DFT results

1. NiTc2U (I4/mmm), non-spin-polarized: DFT (r2SCAN) enthalpy of formation 0.07 eV/atom
2. Mo2Ba3O8 (C2): r2SCAN+U density ρ 5.53 g/cc, energy relative to competing phases 73 meV/atom
3. cobalt(IV) oxide (C2/m): r2SCAN+U formation energy of a surface O vacancy 0.08 eV
4. Al2BeSiN4 (I-42m): HSE06 with spin-orbit coupling where it matters, at 300 K electron density-of-states effective mass (HSE06) 0.38 mₑ
5. Ca5B3N6 (Im-3m), species: O2: DFT (r2SCAN) exothermicity of the O2 uptake reaction 11.59 eV per molecule, first-step O2 uptake by mass 3.5 %
6. PdLaSbO6 (P312): DFT (r2SCAN) enthalpy of formation -1.91 eV/atom
7. Ag2ZnSnS4 (I-42m): r2SCAN+rVV10 density ρ 4.86 g/cc, energy relative to competing phases 27 meV/atom, atomization energy per atom 3.42 eV/atom; vs measured: Ag2ZnSnS4 (pirquitasite, I-4): density = 4.822 g/cm³ (calculated from X-ray cell, X-ray diffraction)
8. Cd2GeTe4 (I-4): DFT (r2SCAN) density ρ 5.67 g/cc, energy relative to competing phases 8 meV/atom, atomization energy per atom 2.50 eV/atom
9. Nowotny–Juza lithium zinc arsenide, (110)-oriented surface: DFT (r2SCAN) non-dissociative H2 adsorption energy with the r2SCAN functional -0.09 eV
10. Al20BiGd11O48 (F222): hybrid DFT (HSE06) calculated minimum direct band gap 5.21 eV, bandgap calculated with spin–orbit coupling (SOC) 4.95 eV
11. Cd2HgTe3 (Cc): DFT (r2SCAN) density ρ 6.33 g/cc, energy relative to competing phases 4 meV/atom, atomization energy per atom 2.01 eV/atom
12. Ga7Si8AsO28 (P1): DFT (r2SCAN) volume 11.1 Å3/atom